Calculations on Sn2MoHfS8 (C2/m, #12) with GGA-PBEsol yield a formation energy per atom of -0.70 eV atom⁻¹. Calculations on PbHgCu2Te4 (I-42m, #121) with GGA-PBEsol yield a bulk modulus B0 of 49 GPa. With r²SCAN, we obtain for Ba2CaTa2O8 (R-3m) a density ρ of 6.155 g cm⁻³, a ⟨dNN⟩ of 1.990 Å, a cell length a of 6.023 Å, an average distance from Ba to its 4 nearest neighbors of 2.630 Å and an average distance from Ca to its 4 nearest neighbors of 2.580 Å. Calculations on InAlP2 (P3m1) (-1.5% uniaxial strain along [0001]) with r²SCAN yield a mean transverse strain ε_trans of 0.320 %. With vdW-DF2, we obtain for Cu2Ti3 (I4/mmm, #139) (remark: doubtful: it includes the strain energy of another functional's geometry) a formation energy per atom of -0.05 eV atom⁻¹. With HSE, we obtain for tetragonal PbTiO3 (P4mm) a calculated electronic band gap of 2.98 eV. Calculations on LiHfPtAl (F-43m) with PET-OMAD-S (machine-learned potential) (remark: without LO-TO splitting) yield a highest Γ-point phonon frequency of 407 1/cm. With PET-OMAD-S (machine-learned potential), we obtain for PbBeSb2 (I-42d, #122) ((100) biaxial strain, ε = +1%) a volume per atom of 28.8 Å^3/atom. With r²SCAN, we obtain for NiCuY2 (P4/mmm, #123) a density ρ of 6.243 g cm⁻³, a ⟨dNN⟩ of 2.946 Å, a cell length a of 3.413 Å, a c of 6.853 Å and a mean distance between the copper site and the 8 closest atoms of 2.988 Å. With GGA-PBEsol, we obtain for Zn4MgTe4S (I-4, #82) a formation energy per atom of -0.54 eV atom⁻¹. With HSE, we obtain for TaAsO5 (P4/nmm) (-1.2% uniaxial strain along [110]) a volume per atom of 12.8 Å^3/atom. With evGW0@r2SCAN, we obtain for Al4GaP3As2 (R3m, #160) a calculated electronic band gap of 1.72 eV. With HSE12s, we obtain for AlZn3 (R-3m, #166) (cell parameters taken from Au3Al) a calculated electronic band gap of 0.00 eV. Calculations on Si2Ge3C (Imm2, #44) ((001) biaxial strain, ε = -0.5%) with HSE yield a volume per atom of 17.7 Å^3/atom. Calculations on beta-V2O5 (P21/m) (+1.2% uniaxial strain along [100]) with LDA yield a strain energy of 0.805 meV atom⁻¹ and an axial stress under uniaxial loading (tensile positive) of 2.329 GPa. Calculations on La4SiSeS2 (P2/m, #10) (cell parameters taken from Y4SiSeS2) with HSE yield a density of states within about 0.2 eV of the Fermi energy of 0.278 states/eV per atom. Calculations on Sn4SSeTe2 (R3m) (+2.4% biaxial strain in the (11-20) plane) with PET-OMat-S (machine-learned potential) (remark: doubtful: the cells may differ in a second way, such as a distortion that only some of them made, so their differences needn't come from the stated change) yield a strain energy of 5.155 meV atom⁻¹. With r²SCAN, we obtain for NiHf6Ge2 (P-62m, #189) (uniaxially strained by -1% along [0001]) (remark: without LO-TO splitting) a highest Γ-point phonon frequency of 229 1/cm. Calculations on anti-ReO3 cuprous nitride with HSE yield a calculated electronic band gap of 0.97 eV. In experiments on Cu3N (Pm-3m), the optical gap is 1.92 eV (anti-ReO3, UV-vis absorption). Calculations on SiSTe (R-3m, #166) ((0001) biaxial strain, ε = +0.75%) with r2SCAN+D3(BJ) yield a cell length a of 3.540 Å, a c of 37.83 Å, a density ρ of 4.558 g cm⁻³, a ⟨dNN⟩ of 2.481 Å, a minimum distance from Si to its nearest neighbors of 2.391 Å and a longest Si–neighbour distance in the first coordination sphere of 2.391 Å. With r²SCAN, we obtain for Ge4SSe3 (R-3m) (remark: without LO-TO splitting) a highest Γ-point phonon frequency of 226 1/cm. With PBEsol+D3(BJ), we obtain for HgMgO2 (R-3m, #166) a volume per atom of 13.0 Å^3/atom. With LDA, we obtain for Zr2N2O (I4/mmm, #139) a volume per atom of 17.3 Å^3/atom. Calculations on CaPd2Zn2 (I4/mmm) with LDA (VWN) yield a density of states within about 0.2 eV of the Fermi energy of 0.343 states/eV per atom.